Computed values

D03 Fe3Ge, cobalt substituting for germanium (CoGe), 1 in every 8 substituted
functional: r2SCAN meta-GGA
density of states N(E) averaged over approximately EF ± 0.4 eV: 0.730 states/eV per atom
spin polarisation near the Fermi level: -49.80 %
net spin magnetization integrated over the cell: 61.07 μB
largest atomic spin magnetic moment: 2.745 μB

As3 Au1 La2 Rh4 (P-4m2, no. 115), neutral rhodium-site vacancy (VRh) (site 3 of 3), 30-atom supercell
functional: MS0
density of states N(E) averaged over approximately EF ± 0.4 eV: 0.556 states/eV per atom